Simulation summary

According to r2SCAN+U, Yb₂CoIrO₆ (C2/m) has a net magnetic moment of 0.0 μB per atom. According to r2SCAN+U, LaFeO₄ (I4₁/amd) has a net magnetic moment of 0.5 μB per atom. At the DFT (r2SCAN) level, EuCrPoO₆ (P3̄1c) shows a net magnetic moment of 0.0 μB per atom. According to DFT (r2SCAN), GdGa (Cmcm) has a net magnetic moment of 3.8 μB per atom. According to r2SCAN+rVV10, Tl₂UGeSe₄ (P2/m) has a net magnetic moment of 0.0 μB per atom. According to r2SCAN+U, Ni4Pd2O9 (P-3c1) has a net magnetic moment of 0.4 μB per atom. According to r2SCAN+U, Sr₇CaMn₄Fe₄O₂₄ (R3m) has a net magnetic moment of 0.6 μB per atom. At the DFT (r2SCAN) level, CrFe₆Ge (Pm3̄) shows a net magnetic moment of 1.6 μB per atom. At the r2SCAN+rVV10 level, Cs2Pb2UTe6 (C2/m) shows a net magnetic moment of 0.0 μB per atom. At the DFT (r2SCAN) level, Cr₃Fe₄ (I4/mmm) shows a net magnetic moment of 0.0 μB per atom. According to DFT (r2SCAN), Mg₂VPd₈ (C2/m) has a net magnetic moment of 0.0 μB per atom. According to DFT (r2SCAN), Ba₄PuO₅ (I4) has a net magnetic moment of 0.0 μB per atom. According to r2SCAN+rVV10, Tl3NpGe2Se6 (C2/m) has a net magnetic moment of 0.0 μB per atom. According to DFT (r2SCAN), rhodium(II) oxide (P4₂/mmc) has a net magnetic moment of 0.1 μB per atom. At the DFT (r2SCAN) level, Ta4Mn2N (Fd-3m) shows a net magnetic moment of 0.0 μB per atom. According to r2SCAN+rVV10, C₃₂H₂₆CrN₆S₈ (P1̄) has a net magnetic moment of 0.0 μB per atom. At the DFT (r2SCAN) level, La₆CoPtIn₂ (P1̄) shows a net magnetic moment of 0.0 μB per atom. At the r2SCAN+U level, Sr₈CaCu₄Re₃O₂₄ (Pm3̄m) shows a net magnetic moment of 0.0 μB per atom. According to DFT (r2SCAN), NiCu₂Zn₃ (P4/mmm) has a net magnetic moment of 0.0 μB per atom. According to DFT (r2SCAN), LiReF₆ (R3̄) has a net magnetic moment of 0.2 μB per atom. At the r2SCAN+U+rVV10 level, Rb₂CuVBr₆ (P3̄m1) shows a net magnetic moment of 0.2 μB per atom. At the DFT (r2SCAN) level, NiIr (I4₁/amd) shows a net magnetic moment of 0.0 μB per atom. According to r2SCAN+U, NiTi2O5 (C2/c) has a net magnetic moment of 0.0 μB per atom. According to DFT (r2SCAN), Ca₄Cu₅O₁₀ (Cmme) has a net magnetic moment of 0.0 μB per atom. At the DFT (r2SCAN) level, V2CoPd6 (Fmmm) shows a net magnetic moment of 0.2 μB per atom. According to r2SCAN+U, Rb2Cu(CO3)2 (Fdd2) has a net magnetic moment of 0.0 μB per atom. According to r2SCAN+rVV10, InTi₃Te₆ (P2₁/m) has a net magnetic moment of 0.0 μB per atom. At the r2SCAN+U+rVV10 level, TlSrMnI₅ (C2/c) shows a net magnetic moment of 0.0 μB per atom. At the r2SCAN+U level, Fr₃NpF₆ (C2/m) shows a net magnetic moment of 0.4 μB per atom. At the r2SCAN+rVV10 level, Rb₃LiSc₂Cl₉ (P3̄m1) shows a net magnetic moment of 0.1 μB per atom. At the r2SCAN+rVV10 level, CsFeTiSe₃ (P2₁/m) shows a net magnetic moment of 0.5 μB per atom. According to r2SCAN+U+rVV10, Mn5TiO12 (C2/m) has a net magnetic moment of 0.8 μB per atom.